Computed values

S3 Sn1 Sr1 (Cmcm) | r2SCAN | electron effective mass mn* (density of states) 0.19 m_e | effective DOS Nc (T = 300 K) 2.1e+18 cm⁻³ | energy separation to the next conduction band 1.75 eV | valence-band hole effective mass 1.1 m_e | hole density-of-states effective mass 1.4 m_e | effective density of states in the valence band at 300 K 4.1e+19 cm⁻³
C24H16FeN10Se2 (P-1) | r2SCAN+rVV10 | electron effective mass mn* (density of states) 3.9 m_e | effective DOS Nc (T = 300 K) 1.9e+20 cm⁻³ | energy separation to the next conduction band 0.26 eV | valence-band hole effective mass 7.3 m_e | hole density-of-states effective mass 9.7 m_e | effective density of states in the valence band at 300 K 7.6e+20 cm⁻³
BaAu2O4 (I41/a) | r2SCAN | electron effective mass mn* (density of states) 5.9 m_e | effective DOS Nc (T = 300 K) 3.6e+20 cm⁻³ | energy separation to the next conduction band 0.32 eV | valence-band hole effective mass 4.8 m_e | hole density-of-states effective mass 14 m_e | effective density of states in the valence band at 300 K 1.3e+21 cm⁻³
Cr1 Li4 O6 V1 (C2) | r2SCAN+U | electron effective mass mn* (density of states) 9.3 m_e | effective DOS Nc (T = 300 K) 7.2e+20 cm⁻³ | energy offset of the next same-spin conduction band 0.03 eV | ΔE from CBM to opposite-spin CBM 0.11 eV | valence-band hole effective mass 7.6 m_e | hole density-of-states effective mass 6.7 m_e
Ag1 As1 O6 V1 (C2/c) | r2SCAN | electron effective mass mn* (density of states) 2.6 m_e | effective DOS Nc (T = 300 K) 1.1e+20 cm⁻³ | energy offset of the next same-spin conduction band 0.01 eV | valence-band hole effective mass 2.4 m_e | hole density-of-states effective mass 6.9 m_e | effective density of states in the valence band at 300 K 4.5e+20 cm⁻³
C9H8N2O (P21) | r2SCAN+rVV10 | electron effective mass mn* (density of states) 7.4 m_e | effective DOS Nc (T = 300 K) 5e+20 cm⁻³ | energy separation to the next conduction band 0.00 eV | valence-band hole effective mass 5.4 m_e | hole density-of-states effective mass 7.0 m_e | effective density of states in the valence band at 300 K 4.7e+20 cm⁻³
Ag1 Cs1 Pu1 Te3 (Cmcm) | r2SCAN+rVV10 | electron effective mass mn* (density of states) 11 m_e | effective DOS Nc (T = 300 K) 9.4e+20 cm⁻³ | energy offset of the next same-spin conduction band 0.00 eV | valence-band hole effective mass 1.7 m_e | hole density-of-states effective mass 4.0 m_e | effective density of states in the valence band at 300 K 2e+20 cm⁻³
C14H11N3S2 (P-1) | r2SCAN+rVV10 | electron effective mass mn* (density of states) 5.1 m_e | effective DOS Nc (T = 300 K) 2.9e+20 cm⁻³ | energy separation to the next conduction band 0.06 eV | valence-band hole effective mass 6.6 m_e | hole density-of-states effective mass 5.8 m_e | effective density of states in the valence band at 300 K 3.5e+20 cm⁻³